{"formula": "BaSr2CaTe4", "sg": "P2/m", "xc": "WC", "remark": "doubtful", "mean electron effective mass [m_e]": 0.30}
{"formula": "C2H4P4", "sg": "Cc", "xc": "r²SCAN+D3(BJ)", "mean electron effective mass [m_e]": 1.47}
{"formula": "BaCuSeF", "sg": "P4/nmm", "case": "on the lattice of SrCuSeF", "xc": "DFT (r2SCAN)", "mean electron effective mass [m_e]": 0.43}
{"formula": "Ga4TeSeS2", "case": "sheet, +1.5% uniaxial strain along a shortest lattice vector", "xc": "MS2", "mean electron effective mass [m_e]": 0.24}
{"formula": "KLi3Ta4O12", "sg": "Im-3", "xc": "vdW-DF-cx", "remark": "doubtful", "mean electron effective mass [m_e]": 0.49}
{"formula": "cubic Ba2BiTaO6", "sg": "Fm-3m", "case": "at 5 GPa", "xc": "revTPSS", "mean electron effective mass [m_e]": 0.74}
{"formula": "C6H2B2Cl2O4", "sg": "P-1", "case": "at 2 GPa", "xc": "mTASK", "remark": "doubtful", "mean electron effective mass [m_e]": 2.30}
{"formula": "CH8N4O4Te", "sg": "P-1", "case": "+2% biaxial strain in the (100) plane, other dimensions held", "xc": "r²SCAN+rVV10", "mean electron effective mass [m_e]": 0.97}
{"formula": "KLiCrO4", "sg": "I-4", "case": "+2% biaxial strain in the (001) plane, other dimensions held", "xc": "HSE03", "mean electron effective mass [m_e]": 3.92}
{"formula": "C16H16N2S4", "sg": "P-1", "case": "at 2 GPa", "xc": "HSE06+D3", "mean electron effective mass [m_e]": 2.08}
{"formula": "Mg2Ge2Sb3P", "sg": "C2", "xc": "DFT (PBEsol)", "mean electron effective mass [m_e]": 0.07}
{"formula": "MgCd2Zn2O5", "sg": "P1", "case": "-3% biaxial strain in the (001) plane, other dimensions held", "xc": "DFT (PBEsol)", "remark": "doubtful: it relaxed to a cell whose proportions differ from the given one's by over 8%", "mean electron effective mass [m_e]": 0.13}
{"formula": "Mg3Hg2STe4", "sg": "R3m", "xc": "DFT (PBEsol)", "mean electron effective mass [m_e]": 0.06}
{"formula": "ScPb2NbO6", "sg": "Amm2", "xc": "DFT (r2SCAN)", "remark": "doubtful", "mean electron effective mass [m_e]": 1.04}
{"formula": "C26H10F2N4S2", "sg": "P-1", "case": "at 1 GPa", "xc": "HLE17", "remark": "doubtful", "mean electron effective mass [m_e]": 1.54}
{"formula": "Al7NP6", "sg": "R3m", "case": "on the lattice of Ga7NP6", "xc": "DFT (PBEsol)", "mean electron effective mass [m_e]": 0.29}